Simulation summary

| crystal | symmetry | system | functional | remark | result |
|---|---|---|---|---|---|
| HfB₂ | #164 | hafnium-site tin (Sn_Hf), 1/18 substitution | PBEsol | - | electronic DOS in a window of about ±0.4 eV centered on the Fermi energy 0.116 states/eV per atom |
| Nb2AlC MAX phase | P63/mmc | Pb substituting for Al, 1 in 8 | r2SCAN+SOC | - | electronic DOS in a window of about ±0.4 eV centered on the Fermi energy 0.360 states/eV per atom |
| Cr₂AlC | #166 | - | PBEsol | - | electronic DOS in a window of about ±0.4 eV centered on the Fermi energy 0.866 states/eV per atom; maximum local spin moment 0.551 μ_B |
| ordered W₀.₅Mo₀.₅O₂ | #12 | molybdenum-site indium (In_Mo), 1/6 substitution | HSE12s | - | electronic DOS in a window of about ±0.4 eV centered on the Fermi energy 0.155 states/eV per atom |
| MgSnIn4S8 | R3m | neutral S vacancy (next to 2 In, 1 Mg and 1 Sn), 28-atom cell | r²SCAN | doubtful: the average over energy may be far from the value at the Fermi level itself, and can even change the other way | electronic DOS in a window of about ±0.4 eV centered on the Fermi energy 0.035 states/eV per atom |
| La₆GeSe₅ | #12 | selenium-site iodine (I_Se) (site 3 of 3), 1/15 substitution | PBEsol | - | electronic DOS in a window of about ±0.4 eV centered on the Fermi energy 0.534 states/eV per atom |
| Sr₂Au₃CuGa₄ | #21 | neutral interstitial nitrogen (Nᵢ), cell size N_atoms = 30 | vdW-DF2 | - | electronic DOS in a window of about ±0.4 eV centered on the Fermi energy 0.407 states/eV per atom |
| TiTaNb | #156 | titanium-site scandium (Sc_Ti), 1/9 substitution | r2SCAN+SOC | - | electronic DOS in a window of about ±0.4 eV centered on the Fermi energy 1.333 states/eV per atom |